Computed values

Formula	Symmetry	Method	Magnetization M [μB per atom]
GaAl3As2P2	C2	DFT-HSE06	0.00
Br6CuTl3	P21/c, no. 14	r2SCAN+U+rVV10	0.00
ordered Ba0.5Ca0.5O2	P-1, no. 2	PBE0	0.00
BCoO3	R-3c, no. 167	DFT-r2SCAN	0.00
F6Hg2Ta	P-31m, no. 162	r2SCAN+rVV10	0.00
KN2V	Cmce, no. 64	r2SCAN+rVV10	0.00
AlC2KN4	P-4n2, no. 118	DFT-r2SCAN	0.00
Be4N4Zr	Cmcm, no. 63	DFT-r2SCAN	0.00
Ca2I6LiRb	P-1, no. 2	r2SCAN+rVV10	0.00
Ag14Ga7In6IrO28	P-3, no. 147	r2SCANh	0.00
BaO4Y2	Pnma, no. 62	DFT-HSE06	0.00
LaMoN3	R-3c, no. 167	DFT-r2SCAN	0.00
B2O5Th	Pmn21, no. 31	DFT-HSE06	0.00
ClPZn2	I-42d, no. 122	DFT-r2SCAN	0.00
AuO3P	C2/c, no. 15	r2SCAN+rVV10	0.00
KV2Mo2O8(AsO4)	P-1	r2SCAN+rVV10	0.00
Si9P4S12	I-43m	DFT-r2SCAN	0.00
Co10ThY	P6/mmm, no. 191	DFT-r2SCAN	1.25
Na2O4Po	Pbcn, no. 60	DFT-r2SCAN	0.00
NiAlGe	F-43m	DFT-r2SCAN	0.00
YIr3Sn2	R3m	DFT-r2SCAN	0.00
Ba4O6Tc	R-3c, no. 167	DFT-r2SCAN	0.00
B2MoO6	Pnma, no. 62	DFT-r2SCAN	0.00
IInPbTe	C2/m, no. 12	rev-vdW-DF2	0.00
Hf3O	P6322, no. 182	DFT-r2SCAN	0.00
Bi4K3Nb4W18	P4/mmm, no. 123	r2SCAN+rVV10	0.00
C6Zr7	R-3, no. 148	DFT-r2SCAN	0.00
Ni2Sn2Zn	P-3m1, no. 164	DFT-r2SCAN	0.00
N2OZr2	C2/c, no. 15	DFT-PBEsol	0.00
Ba8Ga3	C2/m, no. 12	r2SCAN+rVV10	0.10
Li2Mg2SiSr2Te3	P-3m1, no. 164	DFT-r2SCAN	0.00
AuK2Na	Cmcm, no. 63	r2SCAN+rVV10	0.00